Calculated properties

| crystal | system | functional | remark | relative energy (references: bulk monoclinic P21/c and free H2O, 0 K) [meV per cation] |
|---|---|---|---|---|
| unsupported 5-cation-layer HfO2 (111) slab cleaved from the monoclinic P21/c phase | with 2 H2O taken up on each face per 49 Å² cell | r2SCAN on r2SCAN+rVV10 geometries | not checked against measurements | 114.2 |
| unsupported 5-cation-layer Hf0.5Zr0.5O2 (111) slab cleaved from the monoclinic P21/c phase | Hf and Zr in alternate planes, with 5 H2O taken up on each face per 49 Å² cell | r2SCAN on r2SCAN+rVV10 geometries | not checked against measurements | -133.9 |